Simulation summary

## aqueous conversion of [Cu(CHN4)(H2O)2] (T-shaped, singlet, ligand bound by 1 ring N) to [Cu(CHN4)(H2O)] (linear, singlet, ligand bound by 1 ring N), balanced by liquid water; ligand, in any protonation state: tetrazolate
LC-ωPBE-D3(BJ)/SMD//B3LYP-D4 with no outer waters results
remark: not checked against measurements; a structure keeps a stray imaginary mode
change in standard Gibbs free energy at 25 °C: -8.5 kJ/mol

## aqueous conversion of [VO2(C4H6O6)(H2O)3]⁺ (distorted octahedral, singlet, ligand bound by 1 carboxyl O, protonated at alcohol O ×2 and carboxyl O ×2) to [VO(C4H5O6)(OH)(H2O)2]⁺ (octahedral, singlet, ligand bound by 1 alcohol O and 1 carboxyl O, protonated at alcohol O and carboxyl O ×2), balanced by liquid water; ligand, in any protonation state: L-tartrate
PBE0-D3(BJ)/SMD//B3LYP-D4 with no outer waters results
remark: not checked against measurements
change in standard Gibbs free energy at 25 °C: -20.3 kJ/mol

## aqueous conversion of [As(C2O4)(OH)] (trigonal pyramidal, singlet, ligand bound by 2 carboxyl O) to [As(C2O4)(OH)(H2O)] (seesaw, singlet, ligand bound by 2 carboxyl O), balanced by liquid water; ligand, in any protonation state: oxalate
r²SCAN-D4/SMD//B3LYP-D4 with no outer waters results
remark: not checked against measurements
change in standard Gibbs free energy at 25 °C: 6.8 kJ/mol

## aqueous conversion of [Ti(C6H5O)(OH)3(H2O)] (distorted trigonal bipyramidal, singlet, ligand bound by 1 phenolic O) to [Ti(C6H5O)(OH)3] (tetrahedral, singlet, ligand bound by 1 phenolic O), balanced by liquid water; ligand, in any protonation state: phenolate
ωB97M-V/SMD//B3LYP-D4 with no outer waters results
remark: not checked against measurements
change in standard Gibbs free energy at 25 °C: -4.7 kJ/mol

## change from octahedral [SiF$_3$(OH)(H$_2$O)$_2$] (S = 0) to trigonal bipyramidal [SiF$_3$(OH)(H$_2$O)] (S = 0) in aqueous medium, balanced by liquid water
ωB97M-V/SMD//B3LYP-D4 with 12 explicit outer waters and a learned potential's vibrations results
remark: not checked against measurements; unsure by about 10 kJ/mol
change in standard Gibbs free energy at 25 °C: 1.0 kJ/mol

## aqueous conversion of [Mg(NH2OH)(H2O)5]²⁺ (octahedral, singlet, ligand bound by 1 O on N, protonated at amine N) to [Mg(NH2OH)(H2O)5]²⁺ (octahedral, singlet, ligand bound by 1 amine N, protonated at O on N), ligand, in any protonation state: hydroxylamine
LC-ωPBE-D3(BJ)/SMD//B3LYP-D4 with no outer waters results
remark: not checked against measurements
change in standard Gibbs free energy at 25 °C: -3.0 kJ/mol

## aqueous conversion of [Ni(H3SiO4)2(H2O)4] (octahedral, triplet, ligand bound by 1 O and 1 OH, protonated at O ×5 and coordinated O) to [Ni(H3SiO4)2(H2O)3] (octahedral, triplet, ligand bound by 2 O and 1 OH, protonated at O ×5 and coordinated O), balanced by liquid water; ligand, in any protonation state: silicate
ωB97M-V/SMD//B3LYP-D4 with no outer waters results
remark: not checked against measurements
change in standard Gibbs free energy at 25 °C: 5.0 kJ/mol

## aqueous conversion of [Pb(NH3)3(H2O)2]²⁺ (square pyramidal, singlet) to [Pb(NH3)3(H2O)]²⁺ (seesaw, singlet), balanced by liquid water
ωB97M-V/SMD//B3LYP-D4 with 12 explicit outer waters and a learned potential's vibrations results
remark: not checked against measurements; unsure by about 10 kJ/mol
change in standard Gibbs free energy at 25 °C: 4.0 kJ/mol

## aqueous conversion of [Ti(C6H5O7)(OH)3]²⁻ (distorted octahedral, singlet, ligand bound by 1 alcohol O and 2 carboxyl O, protonated at carboxyl O) to [Ti(C6H4O7)(OH)2(H2O)]²⁻ (octahedral, singlet, ligand bound by 1 alcohol O and 2 carboxyl O), balanced by liquid water; ligand, in any protonation state: citrate
r²SCAN-D4/SMD//B3LYP-D4 with no outer waters results
remark: not checked against measurements
change in standard Gibbs free energy at 25 °C: 20.0 kJ/mol

## aqueous conversion of [Pb(H2PO4)(H2O)4]⁺ (roughly square pyramidal, singlet, ligand bound by 1 phosphoryl O, protonated at phosphoryl O ×2) to [Pb(H2PO4)(H2O)5]⁺ (pentagonal pyramidal, singlet, ligand bound by 1 phosphoryl O, protonated at phosphoryl O ×2), balanced by liquid water; ligand, in any protonation state: phosphate
PBE0-D3(BJ)/SMD//B3LYP-D4 with no outer waters results
remark: not checked against measurements
change in standard Gibbs free energy at 25 °C: 9.6 kJ/mol

## aqueous conversion of [Hf(C6H5O2)(OH)(H2O)5]²⁺ (dodecahedral, singlet, ligand bound by 1 phenolic O and 1 phenolic OH, protonated at coordinated phenolic O) to [Hf(C6H4O2)(H2O)6]²⁺ (dodecahedral, singlet, ligand bound by 2 phenolic O), balanced by liquid water; ligand, in any protonation state: catecholate
ωB97M-V/SMD//B3LYP-D4 with 12 explicit outer waters and a learned potential's vibrations results
remark: not checked against measurements; unsure by about 10 kJ/mol
change in standard Gibbs free energy at 25 °C: 10.0 kJ/mol

## aqueous conversion of [Al(OH)3(H2O)2] (trigonal bipyramidal, singlet) to [Al(OH)3(H2O)] (tetrahedral, singlet), balanced by liquid water
LC-ωPBE-D3(BJ)/SMD//B3LYP-D4 with no outer waters results
remark: not checked against measurements
change in standard Gibbs free energy at 25 °C: -7.1 kJ/mol